DFT results

## WMnCo2 (P4/mmm)
r2SCAN results
mean Bader effective charge QB of W: 0.30 e
mean Bader effective charge QB of Mn: 0.57 e
mean Bader effective charge QB of Co: -0.44 e